Calculated properties

ordered Ge1.5Si1.5N4 (R3), -1.5% uniaxial strain along [0001] | r2SCAN meta-GGA | mean electron effective mass: 0.38 electron masses
BaSrCa4P2Bi2 (I4mm) | AK13 | mean electron effective mass: 2.61 electron masses
K2NiF4-type Ca2GeO4 (I4/mmm), +1.5% biaxial strain in the (100) plane, other dimensions held | r2SCAN meta-GGA | mean electron effective mass: 0.42 electron masses
C14H20MnN2S10 (P-1) | r2SCAN+D3(BJ) (remark: doubtful) | mean electron effective mass: 3.36 electron masses
ordered Ga0.2Al0.8As (I-4m2), +1% uniaxial strain along [110] | r2SCAN meta-GGA (remark: doubtful) | mean electron effective mass: 0.34 electron masses
KYHfTiO6 (F-43m) | DFT (PBEsol) | mean electron effective mass: 0.50 electron masses
C6H14O5 (C2), at 4.5 GPa | r2SCAN+D3(BJ) | mean electron effective mass: 2.77 electron masses
SrAuO2 (C2/m), -1% uniaxial strain along [010] | HSE06 hybrid DFT | mean electron effective mass: 0.54 electron masses
pyrite-type GeN2, -0.5% biaxial strain in the (001) plane | DFT (PBEsol) | mean electron effective mass: 0.51 electron masses
NaCu2VS4 (P-42m) | r2SCAN meta-GGA | mean electron effective mass: 2.93 electron masses
AgIn4I5 (R-3m) | HSE06 hybrid DFT | mean electron effective mass: 0.40 electron masses
Ga2Te3 (I41md), on the lattice of Al2Te3 | DFT-LDA | mean electron effective mass: 0.33 electron masses [lab value: unstrained Ga2Te3 (α, cubic, F-43m): electron mass = 0.39 m_e]
SrO2 (I4/mmm) | DFT-LDA | mean electron effective mass: 0.56 electron masses
InSH (Pm), +2% uniaxial strain along [001], other dimensions held | HSE06+D3 | mean electron effective mass: 0.31 electron masses
CaC2 (I4/mmm), -1.2% biaxial strain in the (110) plane | WC (remark: doubtful) | mean electron effective mass: 0.42 electron masses
SrSn2NiF8 (P2/m), on the lattice of SrCo2NiF8 | r2SCAN meta-GGA | mean electron effective mass: 0.76 electron masses
HfTi2SnS8 (P3m1) | HSE06+D3 | mean electron effective mass: 0.91 electron masses
TeO2 (C2/c), +1.5% shear strain between [100] and [010] | HSE06+D3 | mean electron effective mass: 0.49 electron masses
SiCl3 (R-3), -2.4% biaxial strain in the (0001) plane | optB88-vdW (remark: doubtful) | mean electron effective mass: 1.33 electron masses
wurtzite ZnTe (P63mc), -2.4% biaxial strain in the (10-10) plane, other dimensions held | N12 | mean electron effective mass: 0.14 electron masses [lab value: unstrained ZnTe (phase not stated): electron mass = 0.122 m_e (3.5 K, cyclotron resonance)]
C6H14N2Te10 (P-1) | r2SCAN+D4 | mean electron effective mass: 0.51 electron masses
Sc6WO12 (R-3), at 1.5 GPa | LAK (remark: doubtful) | mean electron effective mass: 4.85 electron masses
Ca2ScTaO6 (P4/mmm) | r2SCAN meta-GGA (remark: doubtful) | mean electron effective mass: 0.45 electron masses
AsSeF (P63mc) | r2SCAN meta-GGA | mean electron effective mass: 0.20 electron masses
Na4K2I5Cl (C2/m), on the lattice of Na4Ag2I5Cl | AM05 | mean electron effective mass: 0.32 electron masses
BaNa2GeSSe3 (Cmc21) | DFT (PBEsol) | mean electron effective mass: 0.46 electron masses
NiAs-type MgTe (P63/mmc), +2% uniaxial strain along [11-20], other dimensions held | r2SCAN meta-GGA | mean electron effective mass: 0.29 electron masses
CuCaAlSe3 (Cm) | DFT (PBEsol) | mean electron effective mass: 0.18 electron masses
GaVO4 (I41/a) | r2SCAN meta-GGA | mean electron effective mass: 1.92 electron masses
ordered Ga0.2Al0.8P0.4As0.6 (I-4m2) | r2SCAN meta-GGA (remark: doubtful) | mean electron effective mass: 0.33 electron masses
PbZrO3 (Amm2) | PBEsol+U | mean electron effective mass: 0.35 electron masses
Sn3Ge4SeTe6 (C2/m) | r2SCAN meta-GGA (remark: doubtful: the gap is so narrow that the bands may be inverted) | mean electron effective mass: 0.07 electron masses